DFT results

Task: estimate the r²SCAN+U result for PtCuLa$_2$O$_6$ (P2$_1$/c, monoclinic).
Answer: electron occupation of the 5d subshell per platinum atom 7.6, Pt 5d-band center vs. VBM (occupied states) -3.70 eV, electron occupation of the 2p subshell per oxygen atom 4.9 and O 2p-band center vs. VBM (occupied states) -2.96 eV

Q: What does r2SCAN give for SnHf$_4$AsN$_2$ (P$\bar{6}$m2, hexagonal)?
A: The formation energy per atom is -1.24 eV/atom.

Q: What does r2SCAN give for LaNiZn (Pnma)?
A: The N(E$_F$) is 0.69 per eV per atom.

Q: What does r2SCAN give for AuNb$_2$Hf (P4mm, tetragonal)?
A: The CIELAB lightness L* is 80, the a* value is 1, the CIE 1976 b* coordinate is 4 and the CIELAB chroma C* is 5.